trigonal LiIO3 [P3], substitutional Co impurity at the Li site (CoLi), 1/6 substitution; GGA-PBEsol; total spin magnetic moment of the cell: 2 μ_B; largest local spin magnetic moment μ_spin: 1.845 μ_B
rhombohedral IrRh [R-3m], substitutional Cu impurity at the Ir site (CuIr), 1/16 substitution; GGA-PBEsol; N(E) within ~0.4 eV of EF: 1.109 states/eV per atom
cubic Zr2AgS4 [Fd-3m], substitutional N impurity at the S site (NS), 1/32 substitution; GGA-PBEsol; substitutional energy: 0.44 eV
monoclinic Na2LaSbTe4 [P2/m], neutral La on the Sb site (LaSb), 32-atom simulation cell, with respect to the elemental phases; PBEsol+D3(BJ) (remark: doubtful: it includes the strain energy of another functional's geometry); formation enthalpy: -3.89 eV